Calculated properties

compound  case  method  remark  initial-state O 1s core-level shift (CLS) from the mean O binding energy in the defect-free film [eV]  ΔEB(O 1s, initial state) with respect to the same site in the defect-free cell [eV]
amorphous InGaZnO4 of low density (5.24 g/cm³)  O atom (bonded to 1 In and 2 Ga; 2.97 Å from the defect) at an O vacancy (charge 0; the missing O was bonded to 1 Ga and 2 Zn; nearest metals Ga at 1.6 Å, Zn at 1.7 Å, Zn at 2.1 Å, Zn at 2.9 Å and Ga at 3.0 Å)  DFT-r2SCAN  not checked against measurements; a learned potential made the glass; includes a lasting rearrangement of the glass; with the core hole its sign may differ  0.28  -0.06
amorphous In-Ga-Zn oxide (In:Ga:Zn = 1:1:2)  O atom (bonded to 3 Zn; 2.76 Å from the defect) at interstitial H (charge +1; as a hydroxyl; nearest metals Zn at 2.3 Å, In at 2.5 Å, Zn at 2.6 Å, In at 2.7 Å and Zn at 3.2 Å)  DFT-r2SCAN  not checked against measurements; a learned potential made the glass; without the cell's charged background, about 0.2 eV higher per unit of positive charge; with the core hole its sign may differ  -0.33  0.35
amorphous In-Zn oxide (In:Zn = 1:5)  O atom (bonded to 4 Zn; 2.62 Å from the defect) at an O vacancy (charge +2; the missing O was bonded to 4 Zn; nearest metals Zn at 1.9 Å, Zn at 2.0 Å, Zn at 2.1 Å, Zn at 2.5 Å and Zn at 2.9 Å)  DFT-r2SCAN  not checked against measurements; a learned potential made the glass; without the cell's charged background, about 0.2 eV higher per unit of positive charge; with the core hole its sign may differ  0.43  0.26
amorphous Ga-Zn-O with Ga:Zn = 1:1  O atom (bonded to 2 Ga and 1 Zn; 3.44 Å from the defect) at an O vacancy holding one H (charge +1; as H on metal; the missing O was bonded to 2 Ga and 1 Zn; nearest metals Zn at 1.9 Å, Ga at 2.1 Å, Ga at 2.2 Å, Ga at 3.2 Å and Zn at 3.2 Å)  DFT-r2SCAN  not checked against measurements; a learned potential made the glass; without the cell's charged background, about 0.2 eV higher per unit of positive charge; with the core hole its sign may differ  -0.01  -0.08
amorphous In-Zn-O with In:Zn = 2:1  O atom (bonded to 4 In; to 3 In without the defect; 3.81 Å from the defect) at an O vacancy (charge +2; the missing O was bonded to 4 In; nearest metals In at 2.0 Å, In at 2.1 Å, In at 2.3 Å, In at 2.6 Å and In at 3.4 Å)  DFT-r2SCAN  not checked against measurements; a learned potential made the glass; without the cell's charged background, about 0.2 eV higher per unit of positive charge; with the core hole its sign may differ  -0.10  0.36
amorphous Ga-Zn-O with Ga:Zn = 5:1  O atom (bonded to 3 Ga and 1 Zn; 3.78 Å from the defect) at interstitial H (charge +1; as a hydroxyl; nearest metals Ga at 2.4 Å, Ga at 2.6 Å, Ga at 2.6 Å, Ga at 2.8 Å and Ga at 3.4 Å)  DFT-r2SCAN  not checked against measurements; a learned potential made the glass; includes a lasting rearrangement of the glass; without the cell's charged background, about 0.2 eV higher per unit of positive charge; with the core hole its sign may differ  0.44  0.01
a-In–Ga–Zn–O with cation ratio In:Ga:Zn = 1:2:1  O atom (bonded to 2 Ga and 1 Zn; 2.77 Å from the defect) (the lower in shift of 2 such) at an O vacancy holding one H (charge -1; as H on metal; the missing O was bonded to 1 In, 1 Ga and 1 Zn; nearest metals Ga at 1.7 Å, In at 2.1 Å, Zn at 2.5 Å, Ga at 2.9 Å and Ga at 3.1 Å)  DFT-r2SCAN  not checked against measurements; a learned potential made the glass; it may ionize in a larger cell; metals trap two of the electrons, and in HSE06 such forms are almost never as stable as charge +1; without the cell's charged background, about 0.2 eV higher per unit of positive charge; with the core hole its sign may differ  -0.10  0.08
amorphous In-Ga-Zn oxide (In:Ga:Zn = 2:1:3)  O atom (of a hydroxyl; neighbours Ga at 1.90 Å (which has 4 O), In at 2.61 Å (6 O); H at 0.984 Å; 0.98 Å from the defect) at interstitial H (charge +1; as a hydroxyl; nearest metals Ga at 2.4 Å, In at 2.6 Å, In at 2.7 Å, In at 2.8 Å and In at 3.1 Å)  DFT-r2SCAN  not checked against measurements; a learned potential made the glass; without the cell's charged background, about 0.2 eV higher per unit of positive charge; with the core hole its sign may differ  0.75  1.12